DFT results

SnLa4Te3 (010) surface (space group Cmmm); r²SCAN; surface energy σ 0.51 J/m²
AgZn2GaO4 (space group I-42m), (102) surface; r²SCAN; surface energy σ 1.07 J/m²
Cr3InMn2Se8 (0001) surface (space group R-3m); r²SCAN (remark: may be polar); surface energy σ 0.55 J/m²
Sr2LaAgF8 (space group I4/mmm), (110) surface; r²SCAN; surface energy σ 0.58 J/m²
ordered BeSn0.5Ge0.5P2 (123) surface (space group I-4); r²SCAN (remark: may be polar); surface energy σ 1.12 J/m²
Ca2SnO4 (space group Pbam), (101) surface; r²SCAN; surface energy σ 1.17 J/m²
AlI2Cl5 (110) surface (space group Pmn2_1); r²SCAN+rVV10; surface energy σ 0.10 J/m²
Sc2YO4 (131) surface (space group Cmcm); r²SCAN; surface energy σ 1.29 J/m²
double perovskite WCaSr2O6 (11-1) surface (space group P2_1/c); r²SCAN+rVV10; surface energy σ 1.30 J/m²
HgAgSbSe2 (100) surface (space group P2_1/m); r²SCAN+rVV10 (remark: perhaps lowered by a distortion); surface energy σ 0.30 J/m²
CaGe6N8 (301) surface (space group Imm2); r²SCAN; surface energy σ 1.47 J/m²
AgInGeS4 (space group I-4), (211) surface; r²SCAN+rVV10 (remark: may be polar); surface energy σ 0.54 J/m²
Pt2Zr4N (331) surface (space group Fd-3m); r²SCAN+rVV10; surface energy σ 2.44 J/m²
Al4V2Sc (103) surface (space group I4/mmm); GGA-PBEsol; surface energy σ 2.10 J/m²
AlTiHf (11-24) surface (space group P6_3/mmc); r²SCAN; surface energy σ 2.10 J/m²
In2Pd8As (112) surface (space group P4/mmm); r²SCAN; surface energy σ 1.35 J/m²
Hf4N5 (130) surface (space group I4/m); r²SCAN; surface energy σ 1.39 J/m²
Ta3TiN4 (100) surface (space group Pm-3m); r²SCAN; surface energy σ 1.25 J/m²
Cu2ZnSiTe2Se2 (space group C2), (100) surface; r²SCAN; surface energy σ 0.36 J/m²
Hg3PtCs (210) surface (space group Pm-3m); r²SCAN; surface energy σ 0.50 J/m²
AgBaP (10-12) surface (space group P6_3/mmc); r²SCAN+rVV10; surface energy σ 0.81 J/m²
Fe13Ge2 (100) surface (space group C2/m); r²SCAN; surface energy σ 2.14 J/m²
Bi10Te3 (space group R-3m), (0001) surface; r²SCAN+D4; surface energy σ 0.19 J/m²
Sn3Te4 (221) surface (space group Pm-3m); r²SCAN+rVV10 (remark: perhaps lowered by a distortion); surface energy σ 0.24 J/m²